Computed values

Ge (Fd-3m) with Bi on 1.85% of the Ge sites (8.1×10²⁰ cm⁻³), periodic array of neutral dopants, at the undoped r2SCAN lattice, conduction band edge taken at L; r2SCAN (remark: not checked against measurements); change from spin-orbit coupling in the Fermi level's depth in the band (undoped host with as many electrons in rigid bands) 0.000 eV
amorphous oxide of In and Zn in the atomic ratio 1:1, In atom (bonded to 5 O; 3.97 Å from the defect) at an O vacancy holding two H (charge +2; as one H on metal and a hydroxyl; the missing O was bonded to 4 In; nearest metals In at 1.9 Å, In at 2.2 Å, In at 2.3 Å, In at 2.3 Å and Zn at 3.5 Å); LAK on r2SCAN geometries (remark: such values missed their lab check, which had only other elements; a learned potential made the glass); quadrupole coupling C_Q of ¹¹⁵In 208 MHz
gaseous TiCl4(SMe2)⁺, doublet, in loosely held pieces, cation of: tetrachloro(dimethyl sulfide)titanium; ωB97X-D3(BJ); Hirshfeld charge on the Ti atom 0.44 e; least positive Hirshfeld charge on one Cl atom -0.09 e; most positive Hirshfeld charge on one Cl atom -0.04 e; Hirshfeld spin population on the Ti atom 0.01; lowest Hirshfeld spin population on one Cl atom 0.00; highest Hirshfeld spin population on one Cl atom 0.10
gallium(III) antimonide-I, O$_{i}$ defect, most stable configuration on the diffusion path; HSE06 (remark: not checked against measurements); lowest principal value of the elastic dipole (positive if it expands the crystal) (charge 0) 2.4 eV; middle principal value of the elastic dipole (positive if it expands the crystal) (charge 0) 2.5 eV; highest principal value of the elastic dipole (positive if it expands the crystal) (charge 0) 10.2 eV
the reaction MoOCl4(g) + 2 H2(g) → Mo(s) + 1/2 O2(g) + 4 HCl(g); rev-vdW-DF2 (remark: this method missed its lab check, putting depositions too far uphill); electronic reaction energy 3.22 eV; reaction free energy with each gas at 1 bar (200 °C) 2.14 eV; reaction free energy with each gas at 1 bar (300 °C) 1.91 eV; reaction free energy with each gas at 1 bar (400 °C) 1.69 eV
amorphous InGaZnO4 of low density (5.24 g/cm³), O atom (bonded to 1 In, 1 Ga and 1 Zn; 2.66 Å from the defect) at interstitial H (charge -1; as a hydroxyl; nearest metals In at 2.5 Å, In at 2.7 Å, Zn at 2.8 Å, In at 2.8 Å and In at 3.1 Å); LAK on r2SCAN geometries (remark: such values missed their lab check; a learned potential made the glass; metals trap two of the electrons, and in HSE06 such forms are almost never as stable as charge +1; includes a lasting rearrangement of the glass); quadrupole coupling C_Q of ¹⁷O 4.12 MHz
surface reaction SiI$_2$N(CH$_3$)$_2$(ad) → N(CH$_3$)$_2$(ad) + SiI$_2$(ad) on Si-terminated MoSi$_2$(10$\bar{1}$1) (hexagonal phase); harmonic transition-state theory on rev-vdW-DF2 (remark: this method missed its lab check on barriers; the barrier may be too low, as DFT didn't follow the whole path); log10 of the forward rate constant in s⁻¹ (200 °C) 9.5; log10 of the forward rate constant in s⁻¹ (300 °C) 10.1; log10 of the forward rate constant in s⁻¹ (400 °C) 10.6
α-cristobalite SiO2(101) with 4.9 F per nm², ligand transfer F* + SiHCl(CH3)2 → Cl* + SiHF(CH3)2, which hands Cl to a top Si atom (originally bonded to 3 O and 1 F), 1.63 nm² cell; transition-state theory on RPBE//r2SCAN+rVV10 (remark: r2SCAN+rVV10 missed its lab check on barriers); log10 of the rate of crossing the barrier in s⁻¹ (from the gas at 1 Torr, per free site, 150 °C) -25.7; log10 of the rate of crossing the barrier in s⁻¹ (from the gas at 1 Torr, per free site, 250 °C) -20.7; log10 of the rate of crossing the barrier in s⁻¹ (from the gas at 1 Torr, per free site, 350 °C) -17.2
amorphous multicomponent oxide with In, Ga and Zn cations in a mole ratio of 5:1:6, O atom (bonded to 1 In, 1 Ga and 1 Zn; 2.93 Å from the defect) at interstitial H (charge -1; as H on metal; nearest metals Zn at 1.6 Å, Zn at 1.7 Å, In at 2.7 Å, In at 3.4 Å and Ga at 3.6 Å); r2SCAN (remark: not checked against measurements; a learned potential made the glass; usually not the lowest form at this charge; includes a lasting rearrangement of the glass; without the cell's charged background, about 0.2 eV higher per unit of positive charge; with the core hole its sign may differ); initial-state O 1s binding-energy shift (relative to its element's mean in the defect-free film) -0.45 eV; initial-state O 1s binding-energy shift (relative to the same atom without the defect) -0.29 eV
(0001)-oriented α-Al$_2$O$_3$ with its surface hydroxylated to 15.3 bridging OH per nm², Ga atom (bonded to 3 C, and to O of the surface) of intact adsorbed GaEt3, adsorption density 0.73 nm⁻²; r2SCAN ΔSCF on r2SCAN+rVV10 geometries (remark: not checked against measurements); core-level Ga 2p3/2 binding-energy shift (relative to Ga bonded to 3 C in gaseous GaEt3) -2.09 eV; initial-state part of the Ga 2p3/2 shift (relative to Ga bonded to 3 C in gaseous GaEt3) -1.17 eV; final-state (screening) part of the Ga 2p3/2 shift (relative to Ga bonded to 3 C in gaseous GaEt3) -0.92 eV
Ru(0001) slab with H adatoms in threefold fcc sites at full monolayer coverage, N atom (in C10H31N5Ta, which has no bond to the surface; bonded to 2 C and Ta; N-C 1.45 Å, N-Ta 1.99 Å; one of 3 alike) of reacted Ta(NMe2)5 (turned into C10H31N5Ta (with H from the slab, with no bond to the surface)), adsorption density 0.99 nm⁻²; r2SCAN on r2SCAN+rVV10 geometries (remark: other products may be lower); Bader charge of N (ground state) -1.28 e; range of the initial-state N 1s shifts over the like atoms (highest less lowest) 0.27 eV
bimolecular gas-phase addition step H$_2$ + RuO$_4$ → RuO$_2$(OH)$_2$; PW6B95-D3(BJ)//ωB97X-D3(BJ) (remark: not checked against measurements); activation enthalpy at 298 K (from separated reactants, singlet path) 53.7 kJ/mol
amorphous oxide of In and Ga in the atomic ratio 2:1, O atom (bonded to 2 In and 1 Ga; 3.02 Å from the defect) at interstitial H (charge -1; as H on metal; nearest metals In at 1.9 Å, In at 1.9 Å, In at 2.8 Å, In at 3.0 Å and In at 3.3 Å); HSE06 on r2SCAN geometries (remark: such values missed their lab check; a learned potential made the glass; usually not the lowest form at this charge; includes a lasting rearrangement of the glass); quadrupole coupling C_Q of ¹⁷O 4.27 MHz
isolated neutral Ru–Ir diatomic system, lowest-energy state found, with respect to the isolated atoms; scalar-relativistic MP2 (remark: not checked against measurements; lacks spin-orbit coupling, which matters here); interaction energy (1.1 Å apart) 144.1 eV; interaction energy (1.2 Å apart) 85.16 eV; interaction energy (1.3 Å apart) 48.96 eV; interaction energy (1.4 Å apart) 26.67 eV
wurtzite CoO(0001) with 5.7 bridging OH per nm² (a model of native cobalt oxide), reaction O-H* + HfCl4 → O-HfCl3* + HCl at a full inhibitor layer of aniline (bound by aniline + OH* → C6H6N* + H2O; 3.6 per nm²), surface cell area 1.40 nm², p = 10 Pa; transition-state theory on optB88-vdW//r2SCAN+rVV10 (remark: not checked against measurements; a higher saddle may lie on the way; from a constrained structure, not a true saddle; the rate leaves out the wait in a deeper state, so may be far too fast; this method nearly closes the oxide's gap; with estimated vibrations); Arrhenius activation energy of the reaction from the adsorbed state (250 °C) 1.05 eV; log10 of the rate constant of the reaction from the adsorbed state in s⁻¹ (250 °C) 3.0; log10 of the reaction probability per collision (250 °C) 0.0
hydroxylated monoclinic HfO$_2$(001), with 7.6 bridging OH per nm², after replacing 1.9 OH per nm² by Cl, simulation cell with a 1.05 nm² cross-section parallel to the surface; rev-vdW-DF2//r2SCAN+rVV10; shift of the vacuum level from the unmodified surface (against the potential deep in the slab) 0.22 eV